Calculated properties

Task: estimate the r2SCAN result for Sr3AuPO2 [P-3].
Answer: calculated band gap Eg 0.00 eV

Task: estimate the r2SCAN result for SrTiO [P2/c].
Answer: V/N 17.4 Å3/atom

Task: estimate the r2SCAN result for MnCo4InAl2 [I4/mmm].
Answer: theoretical density 7.56 g/cc, energy above the lowest-energy combination of other phases 151 meV atom⁻¹, cohesive energy 4.14 eV atom⁻¹ and N(EF) 0.33 per eV per atom

Q: What does r2SCAN+rVV10 give for Al3NTe3 [Imm2]?
A: The calculated Eg (direct) is 1.11 eV.

Q: What does r2SCAN+rVV10 give for the ZrNbMn4(11-20) surface [R3m]?
A: The E_surf is 2.23 J/m^2.

Task: estimate the r2SCAN result for Al3RuO6 [P2/c].
Answer: formation energy -2.67 eV atom⁻¹

Task: estimate the r2SCAN result for Y2O3 [P6_3/mmc].
Answer: electronic dielectric permittivity εel (r2SCAN meta-GGA) 3.76
As measured, Y2O3 (Ia-3) has an electronic permittivity of 3.64.

Q: What does r2SCAN+rVV10 give for SiAs2S5 [P2_1/c]?
A: The theoretical density is 2.90 g/cc, the energy above the lowest-energy combination of other phases is 4 meV atom⁻¹ and the cohesive energy is 3.68 eV atom⁻¹.

Q: What does r2SCAN give for the ordered Zr0.5Ti0.5O2(010) surface [C2/c]?
A: The ionization potential (IP) is 8.22 eV.

Task: estimate the r2SCAN+U result for Fe2TiO4 [C2/m].
Answer: modulus of rigidity 40 GPa and E-modulus 113 GPa

Q: What does r2SCAN give for TiO2 [I-42d]?
A: The net spin moment is 0.00 μB per atom.

Task: estimate the r2SCAN result for SrMnO2 [Cmc2_1].
Answer: modulus of rigidity 41 GPa and E-modulus 107 GPa

Task: estimate the r2SCAN+rVV10 result for SrMn2P2 [Pnma].
Answer: formation energy -0.95 eV atom⁻¹

Task: estimate the r2SCAN+rVV10 result for the KSbTe2(111) surface [C2/c].
Answer: E_surf 0.24 J/m^2

Task: estimate the PBEsol result for Ba6Tc5O18 [R-3m].
Answer: formation energy -2.24 eV atom⁻¹

Q: What does r2SCAN give for SrCu2O2 [I4_1/amd]?
A: The formation energy is -1.52 eV atom⁻¹.